DFT results

* Cd4SnSe5 (I-4, No. 82): DFT-PBEsol lowest optical phonon at the zone centre (negative if imaginary) 37.33 cm⁻¹
* PdCsO6I (P312, No. 149): MACE-MPA-0+D3(BJ) (machine-learned potential) lowest optical phonon at the zone centre (negative if imaginary) 19.08 cm⁻¹
* ZrSnCl6 (R-3, No. 148), cell parameters taken from SnZrBr6: DFT (r2SCAN) lowest optical phonon at the zone centre (negative if imaginary) -59.48 cm⁻¹
* InNaSiO4 (I-4, No. 82): DFT-PBEsol lowest optical phonon at the zone centre (negative if imaginary) 131.3 cm⁻¹, mean electronic relative permittivity 2.851, long-wavelength refractive index (mean over directions) 1.688, birefringence (extraordinary less ordinary index) 0.074